[DFT (PBE)] RuNiGe2 (P2_1, #4), -1.5% equibiaxial strain in (010): energy relative to the unstrained cell = 4.338 meV/atom, mean in-plane stress, positive in tension = -3.350 GPa
[PET-OMat-S (machine-learned potential)] NaLiNb2O6 (R3, #146), under biaxial strain of +2% in the (11-20) plane, other dimensions fixed: energy relative to the unstrained cell = 5.672 meV/atom, mean in-plane stress, positive in tension = 3.534 GPa
[DFT (PBEsol)] In2Si2O7 (C2/m), +2% biaxial strain in the (001) plane, other dimensions held: energy relative to the unstrained cell = 9.630 meV/atom, mean in-plane stress, positive in tension = 6.541 GPa
[PET-OMat-S (machine-learned potential)] Ta2MoC3 (I4/mmm, #139), uniaxial strain ε = -2% along [100]: energy relative to the unstrained cell = 6.579 meV/atom, uniaxial stress, positive in tension = -9.777 GPa
[DFT (PBEsol)] wurtzite ZnS, uniaxial strain ε = +0.75% along [0001]: energy relative to the unstrained cell = 0.342 meV/atom, uniaxial stress, positive in tension = 0.935 GPa
[PET-OMat-S (machine-learned potential)] BaCaNb2O6 (P4/mmm, #123), -1% equibiaxial strain in (001): energy relative to the unstrained cell = 3.238 meV/atom, mean in-plane stress, positive in tension = -3.829 GPa
[PET-OMat-S (machine-learned potential)] BaPbZr2O6 (Amm2, #38), -2.4% equibiaxial strain in (001): energy relative to the unstrained cell = 12.95 meV/atom, mean in-plane stress, positive in tension = -5.378 GPa
[GFN1-xTB (tight binding)] Al8P7As (Cm, #8), +2% equibiaxial strain in (010): energy relative to the unstrained cell = 6.359 meV/atom, mean in-plane stress, positive in tension = 2.153 GPa
[DFT (PBEsol)] Ge3Si (P-4m2, #115), [100]–[001] shear strain: +3%: energy relative to the unstrained cell = 3.975 meV/atom, shear stress = 1.911 GPa
[PET-OMat-S (machine-learned potential)] K2NaGaAs2 (Ibam), -2% biaxial strain in the (001) plane: energy relative to the unstrained cell = 3.102 meV/atom, mean in-plane stress, positive in tension = -0.932 GPa
[PET-OMat-S (machine-learned potential)] zeta′-Ag2Ga, +1% equibiaxial strain in (0001): energy relative to the unstrained cell = 1.503 meV/atom, mean in-plane stress, positive in tension = 1.391 GPa
[DFT (PBE)] GeSi2N4 (Pm, #6), uniaxial strain ε = +1.5% along [010]: energy relative to the unstrained cell = 3.294 meV/atom, uniaxial stress, positive in tension = 6.327 GPa
[DFT (PBE)] GeSi3O8 (Immm, #71), -1.5% equibiaxial strain in (001): energy relative to the unstrained cell = 9.248 meV/atom, mean in-plane stress, positive in tension = -11.86 GPa
[CHGNet 0.3.0 (machine-learned potential)] MgZn5Se3Te3 (P3m1, #156), [11-20]–[0001] shear strain: +2.25%: energy relative to the unstrained cell = 0.216 meV/atom, shear stress = 0.127 GPa
[PET-OMAD-S (machine-learned potential)] Bi5SbS9, two-dimensional structure, +2% in-plane biaxial strain: energy relative to the unstrained cell = 5.115 meV/atom, mean in-plane stress, positive in tension = 1.441 N/m
[PET-OMat-S (machine-learned potential)] VF2Cl (P4/mmm, #123), +1% equibiaxial strain in (110): energy relative to the unstrained cell = 1.287 meV/atom, mean in-plane stress, positive in tension = 1.122 GPa
[DFT-LDA] h-BN (P63/mmc), +1.6% uniaxial strain along [11-20]: energy relative to the unstrained cell = 5.763 meV/atom, uniaxial stress, positive in tension = 13.41 GPa
[MACE-MPA-0 (machine-learned potential)] ZnP4 (P4_12_12, #92), uniaxial strain ε = +2.4% along [100]: energy relative to the unstrained cell = -0.154 meV/atom, uniaxial stress, positive in tension = 1.280 GPa
[PET-MAD-S 1.6 (machine-learned potential)] AlB2-type LuB2, -0.5% equibiaxial strain in (0001): energy relative to the unstrained cell = 0.587 meV/atom, mean in-plane stress, positive in tension = -1.730 GPa
[DFT (PBE)] Co4GeSi3 (R3), +1% biaxial strain in the (0001) plane: energy relative to the unstrained cell = 2.432 meV/atom, mean in-plane stress, positive in tension = 3.639 GPa
[SevenNet-0 (machine-learned potential)] thortveitite-type Mn2P2O7 (C2/m, #12), -1% equibiaxial strain in (100): energy relative to the unstrained cell = 1.298 meV/atom, mean in-plane stress, positive in tension = -1.748 GPa
[DFT (PBEsol)] NiCu9 (P-6m2, #187), uniaxial strain ε = +2% along [11-20] (remark: doubtful): energy relative to the unstrained cell = 2.790 meV/atom
[CHGNet 0.3.0 (machine-learned potential)] CdHgZnTe3 (Imm2), +1.5% biaxial strain in the (001) plane: energy relative to the unstrained cell = 0.411 meV/atom, mean in-plane stress, positive in tension = 0.137 GPa
[PET-OMAD-S (machine-learned potential)] CaCdO2 (P4/mmm), +3.6% biaxial strain in the (001) plane: energy relative to the unstrained cell = 22.03 meV/atom, mean in-plane stress, positive in tension = 6.784 GPa
[rigid-ion Morse (force field)] theta-Al2O3 (C2/m, #12), uniaxial strain ε = +4.5% along [010]: energy relative to the unstrained cell = 15.51 meV/atom, uniaxial stress, positive in tension = 11.90 GPa
[EAM (force field)] Fe2PtNi9 (Cmmm), -0.8% uniaxial strain along [100]: energy relative to the unstrained cell = 0.464 meV/atom, uniaxial stress, positive in tension = -1.706 GPa
[LAK] Zr2GeSiS2 (P-4m2, #115), +0.8% equibiaxial strain in (001): energy relative to the unstrained cell = 1.765 meV/atom, mean in-plane stress, positive in tension = 2.039 GPa
[DFT (PBE)] zinc-blende CuCl (F-43m), +0.75% biaxial strain in the (110) plane: energy relative to the unstrained cell = 0.305 meV/atom, mean in-plane stress, positive in tension = 0.447 GPa
[PBEsol+D3] 2H-SnS2, under biaxial strain of +3% in the (0001) plane, other dimensions fixed: energy relative to the unstrained cell = 18.54 meV/atom, mean in-plane stress, positive in tension = 4.505 GPa
[Tersoff (force field)] Si3Ge5 (Cm, #8), under biaxial strain of +1.5% in the (001) plane, other dimensions fixed: energy relative to the unstrained cell = 5.992 meV/atom, mean in-plane stress, positive in tension = 2.867 GPa
[MACE-MPA-0 (machine-learned potential)] TaWCN (Pmm2), +1% biaxial strain in the (001) plane: energy relative to the unstrained cell = 4.051 meV/atom, mean in-plane stress, positive in tension = 6.117 GPa
[revPBE+D3] wurtzite AlN (P63mc), -4.5% uniaxial strain along [11-20], other dimensions held (remark: doubtful: it includes the strain energy of another functional's geometry): energy relative to the unstrained cell = 6.739 meV/atom